Crystal  Symmetry  Theory  Magnetic moment [μB/atom]
Fe4CoPd3  P4/mmm  HISS  2.01